Calculated properties

transition-state theory on rev-vdW-DF2//r²SCAN+rVV10 gives the reaction TiCl4 → TiCl3* + Cl* (dissociative adsorption) on clean Ni(111) (in-plane supercell area 0.83 nm²) (remark: r2SCAN+rVV10 missed its lab check on barriers) a log10 of the rate constant of crossing the barrier in s⁻¹ (from the adsorbed state, 100 °C) of 10.7, a log10 of the rate constant of crossing the barrier in s⁻¹ (from the adsorbed state, 200 °C) of 11.2, a log10 of the rate constant of crossing the barrier in s⁻¹ (from the adsorbed state, 300 °C) of 11.6 and a log10 of the rate constant of crossing the barrier in s⁻¹ (from the adsorbed state, 400 °C) of 11.8.

rev-vdW-DF2 predicts that atomic I adsorbed on Ni-terminated δ-Ni2Si(100) (axes b < a < c) precovered with 5.7 I per nm² (1.05 nm² cell) has a shortest bond from adsorbate I to surface Ni of 2.54 Å and a shortest bond from adsorbate I to surface Si of 2.78 Å.

r²SCAN predicts that the Zr_{Al}–Zr_{Al} complex in wurtzite AlN (ground-state configuration in each charge state) (remark: the spin is unsure; its two charges lie on unlike sites or axes; not checked against measurements) has a transition level above valence band (+1/0) of 3.45 eV, a pressure coefficient of the transition level's height above the valence band (+1/0) of -2 meV/GPa and a pressure coefficient of the transition level's depth below the conduction band (+1/0) of 44 meV/GPa.

r²SCAN predicts that the bound N–vacancy pair, with the vacancy on the O site, in RuO2 (P4_2/mnm) (nearest neighbors of N: 3 Ru) (remark: run without spin, though r2SCAN would give the crystal moments) has a shortest N-Ru distance of 1.81 Å and a distance of N from the nearest ideal O site (a vacated one) of 0.11 Å.

r²SCAN gives ZnO (P63mc) with Pb on 2.78% of the Zn sites (1.2×10²¹ cm⁻³) (periodic array of neutral dopants, at the undoped r2SCAN lattice, no spin-orbit coupling) (remark: not checked against measurements) a shift of the valence band edge on doping (aligned at the host's cores) of 0.014 eV, a spectral weight kept by the valence band edge of 93 % and a share of the valence band edge on Pb of 0.1 %.

HSE predicts that Na_{Ba} in rhombohedral TiBaO3 (remark: a charge may not be stable; the host's gap is unsure; not checked against measurements) has a transition level above valence band (+3/+2) of 0.72 eV, a transition level below conduction band (+3/+2) of 3.44 eV, a transition level above valence band (+2/+1) of 0.81 eV and a transition level below conduction band (+2/+1) of 3.35 eV.

r²SCAN predicts that Au_{i} in zinc-blende Ge0.5Si0.5 (ordered host, defect in charge state +1) (remark: rough, as an atom is too loosely held to be harmonic) has an on-site force constant of Au (softest direction) of 1.6 eV/Å², an on-site force constant of Au (intermediate direction) of 10.4 eV/Å² and an on-site force constant of Au (stiffest direction) of 10.4 eV/Å².

ωB97X-D3(BJ) predicts that the homogeneous gas reaction in which SiBr4 and BCl3 swap ligands to yield SiBr3Cl and BBrCl2 has a Si-Cl distance (new bond in the first product) of 2.02 Å, a Si-Cl Mayer bond order (new bond in the first product) of 1.26, a Hirshfeld charge on the Si in the first product of 0.28 e, a B-Br distance (new bond in the second product) of 1.90 Å, a B-Br Mayer bond order (new bond in the second product) of 1.34 and a Hirshfeld charge on the B in the second product of 0.14 e.